| Formula | Case | Theory | Remark | Result |
|---|---|---|---|---|
| freestanding (001)-oriented antipolar Pbca HfO₂ thin film with a thickness of 6 cation layers | indexed on a 10.0 × 5.2 × 5.0 Å cell, bare, doped with 2 Gd for Hf and 1 O vacancy per 52 Å² cell, dopants in the outermost cation layer | r2SCAN on r2SCAN+rVV10 geometries | not checked against measurements | dissolution energy of bixbyite Gd₂O₃ with displaced host cations forming monoclinic HfO₂ -0.287 eV per Gd; doping-induced shift of the dopant-side vacuum level relative to the far-side vacuum level -1.78 eV |
| a free-standing (-111) film of 6 cation layers cut from monoclinic (P21/c) ZrO2 | with 2 H2O taken up on each face, doped with 2 Gd for Zr and 1 O vacancy per 44 Å² cell, dopants in the outermost cation layer | PBEsol on r2SCAN+rVV10 geometries | not checked against measurements | dissolution energy of bixbyite Gd₂O₃ with displaced host cations forming monoclinic ZrO₂ -0.221 eV per Gd |